Computed values

Formula; Symmetry; Case; Functional; Electron affinity (EA) [eV]
Bi1 Br1 O4 Sc2; -; film, in (101) orientation,, about 7 Å thick, orientation given in the ordered crystal's axes, with sulfur in place of the outermost oxygen; HSEsol; 3.3
AlGaAs2; Cm; (010) surface, 6.0 Å film; HSE06@PBE; 4.2
Au1 Rb1; Pm-3m; (110) slab, film thickness 14.8 Å; TPSS; 2.7
Al2 As1 P1; R3m; (11-20) slab, film thickness 6.0 Å; DFT-PBEsol; 5.2